gaseous CoCl(tmeda), name: chloro(tetramethylethylenediamine)cobalt by ωB97X-D3(BJ) -> Co-Cl distance 2.166 Å, shortest Co-N distance (center to ligand) 2.106 Å, longest Co-N distance (center to ligand) 2.192 Å, smallest Cl-Co-N angle 112 degrees, largest Cl-Co-N angle 163 degrees, N-Co-N angle 83 degrees
product complex of the gas-phase silylation Co(tmeda)Cl2 + SiH4 → Co(tmeda)(SiH3)Cl + HCl, quartet; tmeda: tetramethylethylenediamine by ωB97X-D3(BJ) -> Co-Cl distance (bond that the reaction breaks) 3.75 Å, Co-Cl Mayer bond order (bond that the reaction breaks) 0.05, H-Si distance (bond that the reaction breaks) 4.10 Å, H-Si Mayer bond order (bond that the reaction breaks) 0.00, Co-Si distance (bond that the reaction forms) 2.40 Å, Co-Si Mayer bond order (bond that the reaction forms) 0.92
intermediate of the gas-phase ligand exchange Co(tmeda)Cl2 + AlH3 → CoH(tmeda)Cl + AlH2Cl, quartet, with both the old and the new bonds; tmeda: tetramethylethylenediamine by ωB97X-D3(BJ) -> Co-Cl distance (bond that the reaction breaks) 2.49 Å, Co-Cl Mayer bond order (bond that the reaction breaks) 0.38, Al-H distance (bond that the reaction breaks) 1.69 Å, Al-H Mayer bond order (bond that the reaction breaks) 0.56, Co-H distance (bond that the reaction forms) 1.76 Å, Co-H Mayer bond order (bond that the reaction forms) 0.40
gaseous CoCl2(C2H4)⁺, quintet, cation of: dichloro(ethylene)cobalt by ωB97X-D3(BJ) (remark: a ground state's spin is unsure) -> Co-Cl distance (center to ligand) 2.041 Å, shortest Co-C distance (center to ligand) 2.340 Å, longest Co-C distance (center to ligand) 2.352 Å, C2H4-Co-Cl angle 110 degrees, Cl-Co-Cl angle 140 degrees